First-principles data

the gas-phase dissociative electron attachment e⁻ + Se(NH2)(OiPr) → Se(NH2) + OiPr⁻ was studied in r2SCAN-D4//ωB97X-D3(BJ) (remark: not checked against measurements), where its thermochemical threshold energy at 0 K equals 0.45 eV.
Within r2SCAN+rVV10, a shorted capacitor of polar (Pca21) Hf0.5Zr0.5O2 (001) between Ti-ended TiN(111) electrodes (8 cation planes thick, ordered alloy, rock-salt TiN strained to fit the film, abrupt single-domain model, polarization counted from cubic fluorite, with Ti in place of all the outermost cations at its top interface, polarized away from the top interface) (remark: not checked against measurements; the film became distorted at an interface) is found to have an out-of-plane polarization in the film's middle as a share of the bulk's of 82 %.
A Ga atom (bonded to 4 O; 3.78 Å from the defect) at interstitial H (charge +1; as a hydroxyl; nearest metals In at 2.6 Å, Zn at 2.7 Å, Zn at 2.7 Å, Zn at 2.7 Å and Ga at 3.3 Å) in low-density a-InGaZnO4 model with ρ = 5.24 g·cm⁻³ was studied in r2SCAN (remark: not checked against measurements; a learned potential made the glass; without the cell's charged background, about 0.2 eV higher per unit of positive charge; with the core hole its sign may differ), where its initial-state Ga 1s binding-energy shift (relative to its element's mean in the defect-free film) equals -0.01 eV and its initial-state Ga 1s binding-energy shift (relative to the same atom without the defect) equals 0.01 eV.
O interstitial in amorphous Ga-Zn-O (Ga:Zn = 1:5) (charge 0, as a peroxide ion, with O bonded to Zn at 2.01 Å, Zn at 2.05 Å, Zn at 2.08 Å, and O bonded to Zn at 2.00 Å, Zn at 2.14 Å) was studied in r2SCAN (remark: a learned potential made the glass), where its O-O bond length equals 1.498 Å, its highest harmonic wavenumber of the defect's atoms, with the host held equals 824 cm-1 and its mean Bader charge of that O equals -0.72 e.
Within harmonic transition-state theory on rev-vdW-DF2, the elementary step BCl3* + * → BCl2* + Cl* on Ru(0001) (remark: this method missed its lab check on barriers) is found to have a log10 of the forward rate constant in s⁻¹ (200 °C) of 12.4, a log10 of the forward rate constant in s⁻¹ (300 °C) of 12.4, a log10 of the forward rate constant in s⁻¹ (400 °C) of 12.5, a log10 of the backward rate constant in s⁻¹ (300 °C, per site at unit coverages) of 4.2 and a log10 of the reaction probability per collision from the gas (300 °C) of 0.0.
The band of the rock of NH2 bonded to Si (3 modes per cell) at the reacting site after the step N-H* + Hf(MeCp)2Me(OMe) → N-Hf(MeCp)2(OMe)* + CH4 on β-Si3N4(0001) with 6.0 NH2 and 6.0 NH per nm² (1.5 nm² cell) was studied in r2SCAN+rVV10 (remark: the product may have lower forms), where its share of the named motion in the band equals 80 %.
Within HSE06, an Al(Hf)-N(O) pair in monoclinic hafnium dioxide (space group P2_1/c) (charge +3, spin 1/2, on the O site with 3 Hf at a mean 2.08 Å, about C1 symmetry, nucleus: O with 1 N at 1.35 Å and 2 Hf at 2.16 to 2.29 Å, 1.35 Å from the atom with the most spin) is found to have a net p spin on the atom (in its PAW sphere) of 0.077 electrons.
Within LAK + Boltzmann transport with a constant mean free path, Sc3Cu4Ge4 (space group Immm) (r2SCAN-optimized geometry with lattice parameters a < b < c) (remark: the same calculation in r2SCAN missed its lab check; so anisotropic that a polycrystal's value can lie far from the mean) is found to have an apparent carrier density from the size of the mean Hall coefficient at 295 K of 0.754 ×10²² cm⁻³ and a Hall mobility at 295 K per nm of mean free path of 2.80 cm²/(V s).